Simulation summary

## La₂Zn₅Sn (Cmcm), r2SCAN structure, axes a < c < b
r2SCAN + spin-orbit coupling + Boltzmann transport with a constant mean free path results
remark: the same calculation in r2SCAN missed its lab check; the mean Hall coefficient's sign depends on the scattering that is assumed; so anisotropic that a polycrystal's value can lie far from the mean
ordinary low-field Hall coefficient R_H for B ∥ a at 295 K (negative for electrons): -4.82 ×10⁻¹⁰ m³/C
normal Hall coefficient at 295 K (low field along b, negative for n-type conduction): 3.30 ×10⁻¹⁰ m³/C
low-field ordinary Hall coefficient R_H at 295 K for B ∥ c: 0.959 ×10⁻¹⁰ m³/C
ordinary Hall coefficient R_0 in the weak-field limit at 295 K, averaged over directions (negative for electron-like carriers): -0.188 ×10⁻¹⁰ m³/C

## TiRuGe (Ima2), r2SCAN structure, axes c < a < b
PBEsol + Boltzmann transport with a constant relaxation time results
remark: the same calculation in r2SCAN missed its lab check on Hall coefficients for a constant mean free path; so anisotropic that a polycrystal's value can lie far from the mean
ordinary low-field Hall coefficient R_H for B ∥ a at 295 K (negative for electrons): -8.20 ×10⁻¹⁰ m³/C
normal Hall coefficient at 295 K (low field along b, negative for n-type conduction): 8.99 ×10⁻¹⁰ m³/C
low-field ordinary Hall coefficient R_H at 295 K for B ∥ c: -6.81 ×10⁻¹⁰ m³/C
ordinary Hall coefficient R_0 in the weak-field limit at 295 K, averaged over directions (negative for electron-like carriers): -2.01 ×10⁻¹⁰ m³/C

## Re3B (Cmcm), r2SCAN structure, axes a < c < b
HSE06 + Boltzmann transport with a constant relaxation time results
remark: the same calculation in r2SCAN missed its lab check on Hall coefficients for a constant mean free path; so anisotropic that a polycrystal's value can lie far from the mean
ordinary low-field Hall coefficient R_H for B ∥ a at 295 K (negative for electrons): -1.86 ×10⁻¹⁰ m³/C
normal Hall coefficient at 295 K (low field along b, negative for n-type conduction): -0.615 ×10⁻¹⁰ m³/C
low-field ordinary Hall coefficient R_H at 295 K for B ∥ c: -0.814 ×10⁻¹⁰ m³/C
ordinary Hall coefficient R_0 in the weak-field limit at 295 K, averaged over directions (negative for electron-like carriers): -1.10 ×10⁻¹⁰ m³/C

## Au2Ga (Cmc21), r2SCAN structure, axes a < c < b
r2SCAN + spin-orbit coupling + Boltzmann transport with a constant mean free path results
remark: the same calculation in r2SCAN missed its lab check
ordinary low-field Hall coefficient R_H for B ∥ a at 295 K (negative for electrons): -3.31 ×10⁻¹⁰ m³/C
normal Hall coefficient at 295 K (low field along b, negative for n-type conduction): 3.15 ×10⁻¹⁰ m³/C
low-field ordinary Hall coefficient R_H at 295 K for B ∥ c: 8.10 ×10⁻¹⁰ m³/C
ordinary Hall coefficient R_0 in the weak-field limit at 295 K, averaged over directions (negative for electron-like carriers): 2.65 ×10⁻¹⁰ m³/C

## Sr7Au3 (P63mc), r2SCAN structure
r2SCAN + Boltzmann transport with a constant mean free path results
remark: this method missed its lab check; the bands' parts of the mean Hall coefficient nearly cancel, so unequal scattering could change even its sign
ordinary low-field Hall coefficient R_H for B ∥ a at 295 K (negative for electrons): -0.803 ×10⁻¹⁰ m³/C
low-field ordinary Hall coefficient R_H at 295 K for B ∥ c: 10.4 ×10⁻¹⁰ m³/C
ordinary Hall coefficient R_0 in the weak-field limit at 295 K, averaged over directions (negative for electron-like carriers): 2.93 ×10⁻¹⁰ m³/C

## ScCoB₄ (Pbam), r2SCAN structure, axes c < a < b
LAK + Boltzmann transport with a constant mean free path results
remark: the same calculation in r2SCAN missed its lab check; the mean Hall coefficient's sign depends on the scattering that is assumed
ordinary low-field Hall coefficient R_H for B ∥ a at 295 K (negative for electrons): -1.44 ×10⁻¹⁰ m³/C
normal Hall coefficient at 295 K (low field along b, negative for n-type conduction): 2.80 ×10⁻¹⁰ m³/C
low-field ordinary Hall coefficient R_H at 295 K for B ∥ c: -4.99 ×10⁻¹⁰ m³/C
ordinary Hall coefficient R_0 in the weak-field limit at 295 K, averaged over directions (negative for electron-like carriers): -1.21 ×10⁻¹⁰ m³/C

## LuNiGa₂ (Cmcm), r2SCAN structure, axes a < c < b
LAK + Boltzmann transport with a constant mean free path results
remark: the same calculation in r2SCAN missed its lab check
ordinary low-field Hall coefficient R_H for B ∥ a at 295 K (negative for electrons): 2.04 ×10⁻¹⁰ m³/C
normal Hall coefficient at 295 K (low field along b, negative for n-type conduction): 6.41 ×10⁻¹⁰ m³/C
low-field ordinary Hall coefficient R_H at 295 K for B ∥ c: 2.63 ×10⁻¹⁰ m³/C
ordinary Hall coefficient R_0 in the weak-field limit at 295 K, averaged over directions (negative for electron-like carriers): 3.69 ×10⁻¹⁰ m³/C

## Mg₃Sn (P6₃/mmc), r2SCAN structure
PBEsol + Boltzmann transport with a constant relaxation time results
remark: the same calculation in r2SCAN missed its lab check on Hall coefficients for a constant mean free path; a component's sign depends on the scattering that is assumed
ordinary low-field Hall coefficient R_H for B ∥ a at 295 K (negative for electrons): -1.50 ×10⁻¹⁰ m³/C
low-field ordinary Hall coefficient R_H at 295 K for B ∥ c: 0.174 ×10⁻¹⁰ m³/C
ordinary Hall coefficient R_0 in the weak-field limit at 295 K, averaged over directions (negative for electron-like carriers): -0.939 ×10⁻¹⁰ m³/C

## La₂InGe₂ (P4/mbm), r2SCAN structure
PBEsol + Boltzmann transport with a constant mean free path results
remark: the same calculation in r2SCAN missed its lab check; the mean Hall coefficient's sign depends on the scattering that is assumed; so anisotropic that a polycrystal's value can lie far from the mean
ordinary low-field Hall coefficient R_H for B ∥ a at 295 K (negative for electrons): -0.271 ×10⁻¹⁰ m³/C
low-field ordinary Hall coefficient R_H at 295 K for B ∥ c: 4.70 ×10⁻¹⁰ m³/C
ordinary Hall coefficient R_0 in the weak-field limit at 295 K, averaged over directions (negative for electron-like carriers): 1.39 ×10⁻¹⁰ m³/C

## LiIrAl₂ (Fm-3m), r2SCAN structure
LAK + Boltzmann transport with a constant mean free path results
remark: the same calculation in r2SCAN missed its lab check
ordinary Hall coefficient R_0 in the weak-field limit at 295 K (negative for electron-like carriers): 0.432 ×10⁻¹⁰ m³/C

## HfCd (P4/nmm)
RPBE + Boltzmann transport with electron-phonon scattering results
remark: the same calculation in r2SCAN missed its lab check on Hall coefficients for a constant mean free path
ordinary low-field Hall coefficient R_H for B ∥ a at 295 K (negative for electrons): 5.64 ×10⁻¹⁰ m³/C
low-field ordinary Hall coefficient R_H at 295 K for B ∥ c: 1.40 ×10⁻¹⁰ m³/C
ordinary Hall coefficient R_0 in the weak-field limit at 295 K, averaged over directions (negative for electron-like carriers): 4.23 ×10⁻¹⁰ m³/C
μ_Hall (295 K, e-ph scattering only, from direction-averaged quantities): 18 cm²/(V s)

## hexagonal YPdAl (P-62m), r2SCAN structure
PBEsol + Boltzmann transport with a constant relaxation time results
remark: the same calculation in r2SCAN missed its lab check on Hall coefficients for a constant mean free path; may not be converged; so anisotropic that a polycrystal's value can lie far from the mean
ordinary low-field Hall coefficient R_H for B ∥ a at 295 K (negative for electrons): 2.30 ×10⁻¹⁰ m³/C
low-field ordinary Hall coefficient R_H at 295 K for B ∥ c: 1.40 ×10⁻¹⁰ m³/C
ordinary Hall coefficient R_0 in the weak-field limit at 295 K, averaged over directions (negative for electron-like carriers): 2.00 ×10⁻¹⁰ m³/C